Relaxed structures from a DFT study of interstitial Li at the Si core of the Lomer edge dislocation in SiC (F-43m)

They can include metastable forms and reference structures, such as a clean host or a free molecule. Learned potentials proposed many of the starting structures, and made any amorphous part.

The defect in the dipole's cell (C280LiSi280, charge +3), relaxed in r2SCAN:
561
Lattice="15.3561 -15.482 -1.5404 15.3562 15.482 1.5401 0 0 12.3218" pbc="T T T"
Si 15.314 -13.82 0.004
C 13.919 -12.653 0
C 16.978 -12.727 -0.002
Si 15.75 -9.399 0
Si 18.83 -9.434 0.002
Si 12.739 -9.325 0
Si 9.729 -9.216 0
C 14.277 -8.268 0
C 17.316 -8.305 0
C 20.431 -8.343 0.002
C 8.187 -8.2 0
C 11.27 -8.21 0
Si 6.648 -5.182 0.001
Si 9.726 -5.182 0
Si 12.746 -5.094 0
Si 15.747 -5.005 0
Si 18.829 -4.95 0.001
Si 21.968 -4.873 0.001
Si 25.118 -4.873 0.001
C 8.187 -4.177 0.001
C 5.176 -4.069 0.001
C 11.198 -4.069 0
C 14.171 -3.922 0
C 17.219 -3.865 0
C 20.341 -3.789 0
C 26.746 -3.79 0
C 23.543 -3.689 0
Si 6.76 -1.138 0.001
Si 9.616 -1.138 0
Si 3.978 -0.834 0
Si 12.396 -0.834 0.001
Si 1.083 -0.611 0.001
Si 15.291 -0.611 0
Si 18.367 -0.522 0
Si 28.72 -0.522 0
Si 21.554 -0.366 0
Si 25.532 -0.366 0
C 15.068 -14.907 1.54
Si 14.074 -11.566 1.541
Si 17.124 -11.629 1.542
C 18.761 -10.555 1.541
C 15.666 -10.491 1.54
C 12.678 -10.376 1.54
Si 8.187 -7.197 1.542
Si 11.273 -7.198 1.542
Si 14.292 -7.205 1.542
Si 17.331 -7.195 1.542
Si 20.437 -7.193 1.543
Si 23.543 -7.192 1.544
C 6.642 -6.18 1.542
C 9.732 -6.18 1.542
C 12.778 -6.124 1.542
C 15.79 -6.088 1.542
C 18.868 -6.073 1.541
C 21.988 -6.029 1.541
Si 8.187 -3.187 1.531
Si 17.113 -2.769 1.543
Si 20.263 -2.667 1.541
Si 26.824 -2.667 1.541
Si 23.543 -2.534 1.541
C 6.764 -2.045 1.549
C 9.611 -2.046 1.549
C 15.47 -1.68 1.544
C 18.562 -1.614 1.541
C 28.525 -1.613 1.541
C 21.773 -1.48 1.541
C 25.314 -1.48 1.541
Si 16.417 1.662 1.544
Si 19.439 1.756 1.541
Si 27.648 1.756 1.541
Si 22.255 2.083 1.541
Si 24.832 2.083 1.541
C 4.783 2.667 1.542
C 11.591 2.667 1.542
C 14.752 2.754 1.539
C 17.811 2.828 1.54
C 20.699 3.046 1.54
C 26.387 3.046 1.54
C 23.543 3.32 1.54
Si 6.619 5.976 1.548
Si 9.755 5.976 1.549
Si 12.9 6.047 1.542
Si 15.98 6.082 1.54
Si 18.992 6.157 1.541
Si 22.001 6.266 1.541
C 8.187 7.125 1.542
C 11.299 7.139 1.542
C 14.415 7.177 1.54
C 17.453 7.214 1.54
C 20.461 7.272 1.54
Si 18.985 10.388 1.541
Si 12.902 10.532 1.541
Si 15.983 10.477 1.541
C 14.512 11.617 1.541
C 17.559 11.56 1.541
Si 5.228 -3.06 1.552
Si 11.146 -3.061 1.552
Si 14.081 -2.864 1.553
C 3.911 -1.797 1.564
C 12.463 -1.798 1.564
Si 6.248 1.509 1.612
Si 10.126 1.508 1.612
Si 3.055 1.604 1.554
Si 13.32 1.604 1.554
C 8.187 2.487 1.563
Si 15.311 -13.82 3.082
C 13.917 -12.653 3.081
C 16.971 -12.724 3.08
Si 15.749 -9.399 3.081
Si 18.829 -9.434 3.083
Si 12.738 -9.325 3.081
Si 9.729 -9.216 3.081
C 14.277 -8.268 3.081
C 17.314 -8.304 3.082
C 20.431 -8.345 3.083
C 8.187 -8.2 3.082
C 11.269 -8.211 3.082
Si 6.652 -5.174 3.083
Si 9.722 -5.174 3.083
Si 12.742 -5.088 3.085
Si 15.744 -5.002 3.085
Si 18.826 -4.948 3.082
Si 21.968 -4.872 3.082
Si 25.119 -4.872 3.082
C 8.187 -4.166 3.074
C 5.18 -4.068 3.089
C 11.194 -4.068 3.089
C 14.169 -3.922 3.09
C 17.217 -3.864 3.083
C 20.34 -3.789 3.081
C 26.747 -3.789 3.081
C 23.543 -3.689 3.081
Si 7.034 -1.03 3.1
Si 9.34 -1.031 3.1
Si 4.166 -0.676 3.094
Si 12.208 -0.676 3.094
Si 1.115 -0.587 3.085
Si 15.259 -0.587 3.085
Si 18.36 -0.517 3.082
Si 28.727 -0.517 3.082
Si 21.553 -0.365 3.081
Si 25.534 -0.365 3.081
C 5.902 0.386 3.084
C 10.472 0.386 3.084
C 2.801 0.515 3.08
C 13.573 0.515 3.08
C 16.662 0.575 3.08
C 19.761 0.672 3.081
C 27.326 0.672 3.081
C 22.725 1.067 3.081
C 24.361 1.067 3.081
Si 8.187 3.634 3.107
Si 4.906 3.783 3.093
Si 11.468 3.782 3.093
Si 14.606 3.852 3.082
Si 17.657 3.915 3.081
Si 20.608 4.095 3.081
Si 26.478 4.095 3.081
Si 23.543 4.282 3.081
C 6.595 4.803 3.086
C 9.78 4.803 3.086
C 12.969 4.926 3.081
C 16.064 4.991 3.08
C 19.053 5.105 3.081
C 22.013 5.266 3.081
C 25.074 5.266 3.081
Si 11.294 8.288 3.083
Si 14.4 8.286 3.082
Si 17.438 8.277 3.082
Si 20.457 8.284 3.082
C 12.863 9.408 3.082
C 15.94 9.393 3.083
C 18.953 9.358 3.083
C 9.742 9.453 3.082
Si 17.649 12.618 3.093
Si 14.617 12.713 3.083
C 16.261 13.802 3.084
C 15.068 -14.907 4.621
Si 14.073 -11.566 4.621
Si 17.123 -11.629 4.621
C 18.761 -10.557 4.621
C 15.665 -10.491 4.621
C 12.677 -10.376 4.621
Si 8.187 -7.194 4.623
Si 11.271 -7.195 4.622
Si 14.29 -7.203 4.622
Si 17.329 -7.194 4.622
Si 20.436 -7.193 4.621
Si 23.543 -7.192 4.621
C 6.644 -6.178 4.622
C 9.73 -6.178 4.622
C 12.776 -6.124 4.623
C 15.789 -6.088 4.624
C 18.867 -6.073 4.622
C 21.988 -6.029 4.621
Si 8.187 -3.175 4.624
Si 5.247 -3.021 4.627
Si 11.127 -3.021 4.627
Si 14.048 -2.828 4.625
Si 17.102 -2.761 4.622
Si 20.259 -2.665 4.621
Si 26.827 -2.665 4.621
Si 23.543 -2.533 4.621
C 6.77 -2.048 4.622
C 9.605 -2.048 4.621
C 3.931 -1.762 4.621
C 12.443 -1.762 4.621
C 15.463 -1.673 4.621
C 18.559 -1.612 4.621
C 28.528 -1.612 4.621
C 21.772 -1.48 4.621
C 25.315 -1.48 4.621
Si 6.236 1.454 4.634
Si 10.138 1.453 4.634
Si 3.045 1.603 4.625
Si 13.329 1.603 4.625
Si 16.419 1.662 4.622
Si 19.44 1.756 4.621
Si 27.647 1.756 4.621
Si 22.255 2.083 4.621
Si 24.832 2.083 4.621
C 8.187 2.424 4.62
C 4.783 2.662 4.622
C 11.591 2.662 4.622
C 14.76 2.758 4.621
C 17.814 2.828 4.621
C 20.7 3.046 4.621
C 26.387 3.046 4.621
C 23.543 3.32 4.621
Si 6.62 5.968 4.627
Si 9.754 5.968 4.627
Si 12.901 6.047 4.623
Si 15.981 6.082 4.622
Si 18.993 6.157 4.622
Si 22.002 6.266 4.622
C 8.187 7.122 4.623
C 11.299 7.137 4.623
C 14.416 7.177 4.622
C 17.454 7.214 4.622
C 20.461 7.271 4.622
Si 18.989 10.394 4.625
Si 12.904 10.534 4.623
Si 15.987 10.48 4.626
C 14.513 11.618 4.623
C 17.561 11.56 4.63
Si 15.311 -13.82 6.16
C 13.917 -12.653 6.161
C 16.971 -12.724 6.162
Si 15.749 -9.399 6.161
Si 18.829 -9.435 6.159
Si 12.737 -9.325 6.161
Si 9.729 -9.216 6.161
C 14.276 -8.268 6.162
C 17.314 -8.305 6.161
C 20.431 -8.345 6.16
C 8.187 -8.2 6.161
C 11.268 -8.21 6.161
Si 6.65 -5.168 6.161
Si 9.725 -5.168 6.161
Si 12.737 -5.079 6.161
Si 15.737 -4.994 6.161
Si 18.824 -4.946 6.161
Si 21.967 -4.871 6.161
Si 25.12 -4.871 6.161
C 8.187 -4.175 6.161
C 5.179 -4.062 6.162
C 11.195 -4.062 6.161
C 14.163 -3.91 6.161
C 17.214 -3.861 6.161
C 20.339 -3.788 6.161
C 26.748 -3.788 6.161
C 23.543 -3.688 6.161
Si 7.037 -1.034 6.162
Si 9.337 -1.035 6.161
Si 4.173 -0.675 6.161
Si 12.201 -0.675 6.161
Si 1.119 -0.584 6.161
Si 15.255 -0.584 6.161
Si 18.358 -0.517 6.161
Si 28.728 -0.517 6.161
Si 21.552 -0.365 6.161
Si 25.535 -0.365 6.161
C 5.901 0.381 6.161
C 10.473 0.381 6.161
C 2.801 0.516 6.161
C 13.573 0.515 6.161
C 16.663 0.575 6.161
C 19.761 0.672 6.161
C 27.326 0.672 6.161
C 22.725 1.067 6.161
C 24.361 1.067 6.161
Si 8.187 3.601 6.161
Si 4.908 3.776 6.161
Si 11.466 3.776 6.161
Si 14.607 3.853 6.161
Si 17.658 3.915 6.162
Si 20.609 4.095 6.161
Si 26.478 4.095 6.161
Si 23.543 4.282 6.161
C 6.597 4.794 6.161
C 9.777 4.794 6.161
C 12.969 4.925 6.161
C 16.065 4.991 6.162
C 19.054 5.105 6.162
C 22.013 5.266 6.161
C 25.074 5.266 6.161
Si 11.295 8.289 6.162
Si 14.402 8.288 6.163
Si 17.44 8.279 6.163
Si 20.459 8.287 6.162
C 12.864 9.409 6.162
C 15.942 9.394 6.164
C 18.954 9.358 6.164
C 9.743 9.453 6.162
Si 14.628 12.721 6.162
Si 17.682 12.654 6.165
C 16.267 13.809 6.161
C 15.068 -14.907 7.702
Si 14.073 -11.566 7.701
Si 17.124 -11.629 7.7
C 18.761 -10.556 7.701
C 15.666 -10.491 7.702
C 12.677 -10.377 7.701
Si 8.187 -7.194 7.7
Si 11.271 -7.195 7.701
Si 14.29 -7.203 7.7
Si 17.329 -7.194 7.7
Si 20.436 -7.193 7.699
Si 23.543 -7.192 7.698
C 6.644 -6.178 7.701
C 9.73 -6.178 7.701
C 12.776 -6.124 7.699
C 15.789 -6.088 7.699
C 18.867 -6.073 7.7
C 21.988 -6.029 7.7
Si 8.187 -3.175 7.699
Si 5.247 -3.021 7.696
Si 11.127 -3.021 7.695
Si 14.048 -2.828 7.698
Si 17.102 -2.761 7.7
Si 20.259 -2.665 7.701
Si 26.827 -2.665 7.701
Si 23.543 -2.533 7.701
C 6.77 -2.048 7.701
C 9.605 -2.048 7.701
C 3.931 -1.762 7.702
C 12.443 -1.762 7.702
C 15.463 -1.673 7.701
C 18.559 -1.612 7.701
C 28.528 -1.612 7.701
C 21.772 -1.48 7.701
C 25.315 -1.48 7.701
Si 6.236 1.454 7.689
Si 10.138 1.453 7.689
Si 3.045 1.603 7.697
Si 13.329 1.603 7.697
Si 16.419 1.661 7.7
Si 19.44 1.756 7.701
Si 27.647 1.756 7.701
Si 22.255 2.082 7.701
Si 24.832 2.083 7.701
C 8.187 2.424 7.702
C 4.783 2.662 7.7
C 11.591 2.662 7.7
C 14.76 2.758 7.702
C 17.814 2.828 7.702
C 20.7 3.046 7.702
C 26.387 3.046 7.701
C 23.543 3.32 7.701
Si 6.62 5.968 7.696
Si 9.754 5.968 7.696
Si 12.901 6.047 7.699
Si 15.982 6.082 7.702
Si 18.994 6.157 7.702
Si 22.002 6.266 7.702
C 8.187 7.122 7.7
C 11.299 7.137 7.7
C 14.416 7.176 7.702
C 17.454 7.214 7.702
C 20.462 7.272 7.702
Si 18.993 10.403 7.702
Si 12.907 10.536 7.701
Si 15.994 10.488 7.702
C 14.516 11.621 7.702
C 17.568 11.572 7.702
Si 15.314 -13.82 9.238
C 13.919 -12.654 9.242
C 16.978 -12.727 9.244
Si 15.75 -9.399 9.241
Si 18.83 -9.434 9.24
Si 12.738 -9.325 9.241
Si 9.729 -9.216 9.241
C 14.277 -8.268 9.241
C 17.315 -8.305 9.241
C 20.431 -8.343 9.24
C 8.187 -8.2 9.241
C 11.269 -8.211 9.241
Si 6.652 -5.174 9.24
Si 9.722 -5.174 9.239
Si 12.742 -5.088 9.237
Si 15.744 -5.002 9.237
Si 18.827 -4.948 9.24
Si 21.968 -4.872 9.241
Si 25.119 -4.873 9.241
C 8.187 -4.165 9.249
C 5.18 -4.068 9.234
C 11.194 -4.068 9.234
C 14.17 -3.922 9.232
C 17.217 -3.864 9.24
C 20.34 -3.789 9.241
C 26.746 -3.789 9.241
C 23.543 -3.689 9.241
Si 7.034 -1.03 9.223
Si 9.34 -1.031 9.223
Si 4.166 -0.676 9.228
Si 12.208 -0.676 9.228
Si 1.115 -0.587 9.238
Si 15.259 -0.587 9.237
Si 18.36 -0.518 9.241
Si 28.727 -0.518 9.24
Si 21.553 -0.365 9.241
Si 25.534 -0.365 9.241
C 5.902 0.386 9.239
C 10.472 0.386 9.239
C 2.801 0.515 9.242
C 13.573 0.515 9.242
C 16.662 0.575 9.242
C 19.761 0.672 9.242
C 27.326 0.672 9.242
C 22.725 1.067 9.242
C 24.361 1.067 9.242
Si 8.187 3.634 9.216
Si 4.906 3.782 9.23
Si 11.468 3.782 9.23
Si 14.606 3.852 9.24
Si 17.657 3.915 9.241
Si 20.609 4.095 9.242
Si 26.478 4.095 9.241
Si 23.543 4.282 9.242
C 6.595 4.803 9.237
C 9.779 4.803 9.237
C 12.969 4.926 9.241
C 16.064 4.99 9.243
C 19.053 5.105 9.242
C 22.013 5.266 9.242
C 25.074 5.266 9.242
Si 11.295 8.289 9.239
Si 14.401 8.287 9.24
Si 17.44 8.279 9.241
Si 20.459 8.287 9.241
C 12.863 9.409 9.241
C 15.941 9.394 9.239
C 18.955 9.358 9.239
C 9.743 9.453 9.241
Si 14.628 12.721 9.241
Si 17.682 12.654 9.238
C 16.267 13.809 9.242
Si 6.248 1.508 10.711
Si 10.126 1.508 10.711
C 15.07 -14.903 10.782
Si 14.075 -11.566 10.782
Si 17.126 -11.629 10.782
C 18.765 -10.556 10.782
C 15.668 -10.491 10.782
C 12.678 -10.377 10.782
Si 8.187 -7.197 10.781
Si 11.273 -7.198 10.781
Si 14.292 -7.205 10.781
Si 17.331 -7.195 10.781
Si 20.437 -7.193 10.781
Si 23.543 -7.192 10.782
C 6.642 -6.18 10.781
C 9.732 -6.18 10.781
C 12.778 -6.124 10.78
C 15.791 -6.088 10.78
C 18.868 -6.073 10.781
C 21.988 -6.029 10.782
Si 8.187 -3.187 10.792
Si 5.228 -3.06 10.771
Si 11.147 -3.061 10.771
Si 14.081 -2.864 10.77
Si 17.114 -2.77 10.779
Si 20.263 -2.667 10.781
Si 26.824 -2.667 10.781
Si 23.543 -2.534 10.782
C 6.764 -2.045 10.774
C 9.611 -2.046 10.774
C 3.911 -1.797 10.759
C 12.463 -1.797 10.759
C 15.47 -1.681 10.778
C 18.562 -1.614 10.781
C 28.525 -1.614 10.781
C 21.773 -1.48 10.782
C 25.314 -1.48 10.782
Si 3.054 1.604 10.769
Si 13.32 1.604 10.769
Si 16.417 1.662 10.779
Si 19.439 1.756 10.781
Si 27.648 1.756 10.781
Si 22.255 2.083 10.782
Si 24.832 2.083 10.782
C 8.187 2.487 10.759
C 4.783 2.667 10.781
C 11.591 2.667 10.781
C 14.752 2.754 10.784
C 17.811 2.828 10.782
C 20.7 3.046 10.782
C 26.387 3.046 10.782
C 23.543 3.32 10.782
Si 6.619 5.976 10.774
Si 9.755 5.976 10.774
Si 12.901 6.047 10.78
Si 15.981 6.083 10.782
Si 18.992 6.157 10.781
Si 22.001 6.266 10.781
C 8.187 7.125 10.78
C 11.3 7.139 10.78
C 14.415 7.177 10.781
C 17.453 7.214 10.781
C 20.461 7.271 10.781
Si 18.989 10.394 10.778
Si 12.904 10.533 10.781
Si 15.986 10.48 10.777
C 14.513 11.618 10.78
C 17.561 11.56 10.773
C 2.829 0.528 12.322
C 6.203 0.527 12.322
C 10.171 0.526 12.322
C 13.545 0.527 12.322
C 16.661 0.579 12.322
C 19.76 0.673 12.322
C 27.327 0.673 12.322
Li 8.187 1.144 12.322
C 22.725 1.067 12.322
C 24.361 1.068 12.322
Si 8.187 3.693 12.322
Si 4.909 3.782 12.322
Si 11.465 3.781 12.322
Si 14.604 3.853 12.322
Si 17.656 3.916 12.322
Si 20.608 4.095 12.322
Si 26.479 4.095 12.322
Si 23.543 4.282 12.322
C 6.592 4.814 12.322
C 9.782 4.814 12.322
C 12.965 4.926 12.322
C 16.062 4.99 12.322
C 19.052 5.105 12.322
C 22.012 5.266 12.322
C 25.074 5.266 12.322
Si 11.294 8.289 12.322
Si 14.4 8.286 12.321
Si 17.438 8.277 12.321
Si 20.457 8.284 12.321
C 12.862 9.408 12.322
C 15.94 9.393 12.32
C 18.953 9.358 12.32
C 9.742 9.453 12.322
Si 17.649 12.618 12.31
Si 14.617 12.712 12.32
C 16.261 13.802 12.319
